compound, space group, system, theory, average electron effective mass [m₀]
barium lanthanum tantalum oxide (Ba2LaTaO6), #12, -1% biaxial strain in the (001) plane, DFT-PBEsol, 0.75
2H-WSe2, -, "-3% biaxial strain in the (0001) plane, other dimensions held", DFT (LDA), 0.35
TaNbSb2O10, #6, -1.2% biaxial strain in the (001) plane, DFT-PBEsol, 0.49
rutile ZnF2, -, +1.5% uniaxial strain along [001], PBE+D3, 0.43